Calculated properties

BiSrLi (P63/mmc) by SOGGA11 → bulk modulus B 29 GPa
InLaS3 (Pnma) by GGA-PBEsol → bulk modulus B 70 GPa
NbTi3C2N2 (P4mm) by GGA-PBEsol → bulk modulus B 295 GPa
SrGeBr6 (Fm-3m) by HISS → bulk modulus B 20 GPa